Calculated properties

Formula & Symmetry & Functional & Result \\
\hline
LiCaPO4 & P31c & r2SCAN shifted to the HSE06 gap & optical absorption edge at 1 μm⁻¹ (direct transitions only) 7.90 eV; calculated optical absorption onset relative to E$_{g}$ 0.95 eV; optical absorption edge at 10 μm⁻¹ (direct transitions only) 8.38 eV; absorption coefficient at 589 nm from direct transitions 0.00 per μm; ideal PCE at 0.5 μm absorber thickness (direct transitions only) 0.0 % \\
rhombohedral sodium gallate (NaGaO$_{2}$) & R-3m, No. 166 & r²SCAN & density of states effective mass for electrons 0.33 m₀; effective conduction band density of states (300 K) 4.8e+18 cm^-3; splitting between the lowest and second-lowest conduction bands 3.77 eV; hole effective mass 1.6 m₀; m$_{h}$* (DOS) 12 m₀; valence band effective density of states N$_{v}$ at 300 K 1.1e+21 cm^-3 \\
tetragonal CsYTe$_{4}$ & P4/nbm, No. 125 & r2SCAN+rVV10 & hydrostatic pressure coefficient of the energy gap -26.4 meV/GPa; calculated band gap volume deformation potential 0.78 eV; calculated logarithmic volume derivative of the minimum direct bandgap 1.28 eV; bulk modulus 29.7 GPa \\
Ti5O & C2/c & r²SCAN & electronic DOS at the Fermi energy 0.64 per eV per atom \\